Calculated properties

At the DFT-HSE06 level, the Si_{Ga} defect in LaRu2Ga3 (P6/mmm) (1 of 18 replaced) shows a density of states within about 0.4 eV of the Fermi level of 0.540 states/eV per atom.